Calculated properties

Compound	Space group	System	Theory	Maximum distance from Al to its first-shell neighbors [Å]	ε$_{⊥}$ (normal to the (010) plane) [%]
ScGaAl2N4	Pm	+4.5% biaxial strain in the (010) plane	GGA-PBEsol	2.015	-2.596